First-principles data

optB88-vdW//rev-vdW-DF2 run on adsorbed RhCl(PF₃)₂ on Rh(111) with preadsorbed C₂H₅ at 5.1 per nm², cell cross-section 1.57 nm^2 (remark: a rough estimate, and no saddle) finished: energy for the molecule to squeeze through the adlayer, with the gas-phase molecule as zero = 0.27 eV
rev-vdW-DF2 run on Al(C2H5)3 adsorbed on Al-terminated θ-CuAl2(001) precovered with 8.2 Cl per nm², 1.46 nm² cell (remark: a rough estimate, and no saddle) finished: energy for the molecule to squeeze through the adlayer, with the gas-phase molecule as zero = 0.15 eV
rev-vdW-DF2 run on MoF₅ on Mo(110) with 7.1 preadsorbed F atoms per nm², cell cross-section 1.12 nm^2 (remark: a rough estimate, and no saddle; the path's top lies elsewhere) finished: energy for the molecule to squeeze through the adlayer, with the gas-phase molecule as zero = 0.14 eV